1. Mo3NbTa [R3m]: LAK mean density of states in a window of roughly ±0.2 eV centred on EF 0.453 states/eV per atom
2. CGeV2 [P63/mmc]: r2SCAN mean density of states in a window of roughly ±0.2 eV centred on EF 0.610 states/eV per atom
3. Zr2PtH2 [I4/mmm]: LDA mean density of states in a window of roughly ±0.2 eV centred on EF 0.710 states/eV per atom
4. GeScSe3 [Cmc21], +1% biaxial strain in the (010) plane: r²SCAN+rVV10 mean density of states in a window of roughly ±0.2 eV centred on EF 0.239 states/eV per atom, E_strain 1.706 meV/atom, average in-plane stress (tensile positive) 1.156 GPa